Crystal	Symmetry	Method	Total magnetic moment per atom [Bohr magnetons per atom]
IrCd	Pm-3m	r2SCAN	0.00